{"formula": "SiC (carborundum)", "sg": "R3m, #160", "case": "neutral missing C atom (v(C)), 54-atom supercell at -1% (111) epitaxial strain", "xc": "DFT-PBE", "total spin moment per cell [μ_B]": 2, "maximum local spin moment [μ_B]": 0.167}